First-principles data

DFT-PBEsol predicts that VIr2Al8 (space group Immm) has a θ<sub>D</sub>^el of 512.6 K.
PET-OMat-S (machine-learned potential) gives InGa<sub>2</sub>N<sub>2</sub>As (space group Imm2) a θ<sub>D</sub>^el of 368.9 K.
PET-OMat-S (machine-learned potential) predicts that Li<sub>6</sub>P<sub>2</sub>Te<sub>7</sub>Se (space group Pm) has a θ<sub>D</sub>^el of 149.6 K.
DFT-PBEsol predicts that Hf<sub>2</sub>Mo<sub>3</sub>Ge<sub>4</sub> (space group P2<sub>1</sub>/c) has a θ<sub>D</sub>^el of 365.2 K.
DFT-r2SCAN gives CuZnGaS<sub>3</sub> (space group Cm) a θ<sub>D</sub>^el of 366.0 K.
DFT-PBEsol predicts that CsRhSe<sub>2</sub> (space group P-3m1) has a θ<sub>D</sub>^el of 245.8 K.
DFT-PBEsol gives Sr<sub>5</sub>SnSe<sub>6</sub> (space group C2/m) a θ<sub>D</sub>^el of 256.5 K.
DFT-PBEsol predicts that MoSiC<sub>2</sub> (space group R3m) has a θ<sub>D</sub>^el of 627.2 K.
DFT-PBEsol predicts that Ti2Pt3 (space group Cmcm) has a θ<sub>D</sub>^el of 284.4 K.
DFT-PBEsol gives Na<sub>3</sub>Sr<sub>3</sub>Sb<sub>2</sub>Bi (space group P-62m) a θ<sub>D</sub>^el of 229.7 K.
DFT-r2SCAN gives Ba<sub>4</sub>Cu<sub>3</sub> (space group C2/m) a θ<sub>D</sub>^el of 134.6 K.
PET-MAD-S 1.6 (machine-learned potential) predicts that FrKScAgCl<sub>6</sub> (space group F-43m) has a θ<sub>D</sub>^el of 209.0 K.
PET-OMAD-S (machine-learned potential) predicts that PbSn<sub>3</sub>Te<sub>2</sub>Se<sub>2</sub> (space group Cmmm) has a θ<sub>D</sub>^el of 190.4 K.
DFT-PBEsol gives Pd<sub>2</sub>CuAl (space group I4/mmm) a θ<sub>D</sub>^el of 365.4 K.
DFT-PBEsol predicts that BaSr<sub>3</sub>Se<sub>3</sub>Te (space group Pmmm) has a θ<sub>D</sub>^el of 235.0 K.
DFT-PBEsol predicts that BaIrAs<sub>2</sub> (space group Cmcm) has a θ<sub>D</sub>^el of 231.8 K.
PET-OMat-S (machine-learned potential) gives Yb2Ni4SnPb (space group P4/mmm) a θ<sub>D</sub>^el of 207.5 K.
PET-OMAD-S (machine-learned potential) predicts that Sr<sub>2</sub>Au<sub>3</sub> (space group Cmcm) has a θ<sub>D</sub>^el of 150.3 K.
DFT-PBEsol predicts that Ca4AuSnN2 (space group Amm2) has a θ<sub>D</sub>^el of 300.8 K.
DFT-PBEsol gives Zn<sub>2</sub>TiSnO<sub>6</sub> (space group R3) a θ<sub>D</sub>^el of 552.1 K.
PET-OMat-S (machine-learned potential) predicts that K<sub>2</sub>FeRuO<sub>6</sub> (space group R3m) has a θ<sub>D</sub>^el of 364.3 K.
DFT-PBEsol predicts that BeHgS2 (space group R3m) has a θ<sub>D</sub>^el of 273.2 K.
DFT-PBEsol predicts that CuSbSe (space group Pmn2<sub>1</sub>) has a θ<sub>D</sub>^el of 219.7 K.
DFT-PBEsol predicts that Ca<sub>2</sub>O<sub>2</sub>Cl<sub>3</sub> (space group C2/m) has a θ<sub>D</sub>^el of 235.4 K.
PET-OMAD-S (machine-learned potential) predicts that Cu<sub>2</sub>ZrS<sub>3</sub> (space group C2/m) has a θ<sub>D</sub>^el of 269.0 K.
PET-MAD-S 1.6 (machine-learned potential) gives Sc<sub>10</sub>BC (space group C2/m) a θ<sub>D</sub>^el of 361.0 K.
PET-OMat-S (machine-learned potential) predicts that Ge<sub>3</sub>C (space group Imm2) has a θ<sub>D</sub>^el of 271.8 K.
DFT-PBEsol gives V<sub>2</sub>CS (space group R-3m) a θ<sub>D</sub>^el of 706.6 K.
PET-OMat-S (machine-learned potential) gives Sr<sub>3</sub>Mg<sub>2</sub>As<sub>4</sub> (space group C2/m) a θ<sub>D</sub>^el of 275.7 K.
PET-OMAD-S (machine-learned potential) predicts that LiBa<sub>3</sub>SrB<sub>3</sub>N<sub>6</sub> (space group R-3m) has a θ<sub>D</sub>^el of 365.9 K.
DFT-PBEsol gives Y4Zn3Ga (space group R-3m) a θ<sub>D</sub>^el of 302.5 K.
MACE-MPA-0 (machine-learned potential) predicts that VMoSn<sub>3</sub>Te<sub>10</sub> (space group Cm) has a θ<sub>D</sub>^el of 133.6 K.